DFT results

formula & symmetry & case & experiment & functional & result \\
\hline
tetragonal SrPd2Zn2 & I4/mmm, tetragonal & - & - & r²SCAN, for the best-conducting or the mean polarisation & first plasmon energy Ep (best-conducting or mean polarisation) 6.63 eV \\
rhombohedral VB3 & R-3m, rhombohedral & - & - & r2SCAN & ρ_calc 4.12 g cm⁻³; decomposition energy ΔEd (compound minus competing phases) 158 meV atom⁻¹; atomization energy per atom 6.23 eV per atom; Fermi-level density of states 0.34 per eV per atom \\
monoclinic boron nitride & Pm, monoclinic & NSP calculation & BN (phase not stated): band gap 6.0 eV (indirect) & HSE06 & calculated Eg 2.5 eV \\
hexagonal NaC6 & P6/mmm, hexagonal & - & - & r²SCAN+rVV10 & ρ_calc 2.20 g cm⁻³; decomposition energy ΔEd (compound minus competing phases) 18 meV atom⁻¹; atomization energy per atom 6.75 eV per atom; Fermi-level density of states 0.22 per eV per atom \\
tetragonal MgV4O9 & P4/n, tetragonal & - & - & r²SCAN+U & ρ_calc 3.84 g cm⁻³; decomposition energy ΔEd (compound minus competing phases) 57 meV atom⁻¹ \\
MgAu2O4 & I41/a & - & - & B3LYP, of the electrons alone, at long wavelengths & double refraction 0.360; index of refraction (n) 2.472 \\
Tm2BiO2 & I4/mmm & (103) surface & - & r2SCAN & work function φ 3.6 eV \\
MoB4 & Immm & (110) surface & - & r2SCAN & surface energy per unit area 2.0 J m⁻² \\
LaPt2O4 & P42/mmc & - & - & r2SCAN & heat of formation -1.7 eV per atom \\
tetragonal CuAuAl2Te4 & I-4, tetragonal & - & - & HSE06+D3 & calculated Eg 2.0 eV \\
monoclinic Ni8BeGe3 & Pm, monoclinic & - & - & r2SCAN & net magnetic moment μ 0.0 μ_B/atom \\
tetragonal Mg4HfN4 & I-4, tetragonal & - & - & r2SCAN & heat of formation -1.0 eV per atom \\
tetragonal CuAl3 & P4/mmm, tetragonal & - & - & PBEsol & ρ_calc 4.09 g cm⁻³; decomposition energy ΔEd (compound minus competing phases) 39 meV atom⁻¹; Fermi-level density of states 0.30 per eV per atom \\
alpha-magnesium silver antimonide & - & - & - & r²SCAN+rVV10 & net magnetic moment μ 0.0 μ_B/atom \\
rhombohedral ordered NaSn0.5Ge0.5I1.5Br1.5 & R3, rhombohedral & - & - & r²SCAN+rVV10 & ε(0) 12 \\
rhombohedral La2TeI2 & R-3m, rhombohedral & - & - & r²SCAN+rVV10 & compression modulus 22 GPa \\
SrBi2Se4 & R-3m & - & - & r²SCAN+rVV10 & net magnetic moment μ 0.0 μ_B/atom \\
MgPo & F-43m & (100) surface & - & r²SCAN+rVV10 & surface energy per unit area 0.5 J m⁻² \\
tetragonal InSnBi2 & P-4m2, tetragonal & - & - & optB88-vdW & ρ_calc 8.54 g cm⁻³; decomposition energy ΔEd (compound minus competing phases) 25 meV atom⁻¹; Fermi-level density of states 0.40 per eV per atom \\
(201) tetragonal Nb2Ni surface & P4_2/mnm, tetragonal & - & - & r2SCAN & work function φ 3.9 eV \\
hexagonal Ni3In2Sn & P6/mmm, hexagonal & - & - & r2SCAN & ρ_calc 8.55 g cm⁻³; decomposition energy ΔEd (compound minus competing phases) 4 meV atom⁻¹; atomization energy per atom 3.89 eV per atom; Fermi-level density of states 0.59 per eV per atom \\
anatase hafnium oxide & I4_1/amd, tetragonal & - & - & a calculation of effective masses (r²SCAN on HSE06's structure, without spin-orbit coupling) & ⟨mh*⟩ 1.60 m_0; minimum eigenvalue of the hole effective-mass tensor 1.37 m_0; largest principal effective mass of holes 2.39 m_0; density of states effective mass of holes mdh 3.37 m_0; energy separation to the next band at the valence band maximum 0.00 eV; smallest energy separation to the next band among states near the valence band maximum 0.00 eV \\
tetragonal HgCdSnS4 & I-4, tetragonal & - & - & r²SCAN+rVV10 & ρ_calc 5.31 g cm⁻³; decomposition energy ΔEd (compound minus competing phases) 46 meV atom⁻¹; atomization energy per atom 3.02 eV per atom \\
tetragonal LiCuIn2Te4 & I-4, tetragonal & - & - & HSE06 & calculated Eg^dir 1.52 eV \\
CrZrV2O6 & R3 & temperature: 300 & - & r2SCAN & r2SCAN BTE 4ph share of heat-carrying phonon scattering at room temperature 2.4 %; r2SCAN BTE mean free path Λ50 at 50% thermal conductivity accumulation at room temperature 97.0 nm \\
(01-12) delafossite cuprous ferrite surface & R-3m, rhombohedral & - & - & r²SCAN+U & ionisation energy 5.0 eV \\
tetragonal Ge5Te4I & I4/mmm, tetragonal & - & - & r²SCAN+rVV10 & average volume per atom 27 Å³/atom \\
monoclinic ordered Cd0.5Zn1.5Ni2PdPtO8 & C2, monoclinic & - & - & r²SCAN+U & compression modulus 179 GPa \\
orthorhombic Zn2SiS2 & Imm2, orthorhombic & temperature: 300 & - & r2SCAN & lattice thermal conductivity along the c axis at room temperature (BTE, r2SCAN) 13.27 W/m·K \\
tetragonal GeSi2P4 & I-42m, tetragonal & - & - & r2SCAN & shear elastic modulus 52 GPa; elastic modulus 123 GPa \\
orthorhombic Sr3Pd2S & Cmmm, orthorhombic & - & - & r2SCAN & ρ_calc 5.04 g cm⁻³; atomization energy per atom 3.92 eV per atom; Fermi-level density of states 0.198 per eV per atom \\
marcasite-type ruthenium diphosphide & Pnnm, orthorhombic & temperature: 600, bands: hse06, doping: 21 & - & Boltzmann transport with scattering in proportion to the density of states (r²SCAN's bands fitted to HSE06's, with spin-orbit coupling) & thermoelectric power for 10²¹ electrons/cm³ at 600 K assuming a relaxation time inversely proportional to the density of states -31 uV/K; thermoelectric power for 10²¹ holes/cm³ at 600 K assuming a relaxation time inversely proportional to the density of states 3 uV/K \\